tetragonal SiO2 (silicon(IV) oxide) (I41/amd), at p = 4 GPa by DFT (PBEsol) (remark: doubtful) -> enthalpy relative to the P41212 structure 18.65 meV/atom